DFT results

Q: What does rev-vdW-DF2 give for ordered GeS0.25Se0.25Te0.5 (space group Pm) (-1% equibiaxial strain in (001))?
A: The hole effective mass (harmonic mean over directions) is 0.411 m0, the E(ε) − E(0) is 1.581 meV per atom and the avg. in-plane stress (+ = tension) is -0.934 GPa.

Task: estimate the PBEsol0 result for ordered ZnS0.5Se0.5 (space group P3m1).
Answer: computed E_gap 3.0 eV

Task: estimate the MACE-MPA-0 (machine-learned potential) result for ZnGeCl6 (space group R-3) (remark: without LO-TO splitting).
Answer: highest optical phonon frequency at Γ 300 cm-1

Q: What does r2SCAN give for TaNbTiN3 (space group Amm2)?
A: The volume per atom is 11 Å^3/atom.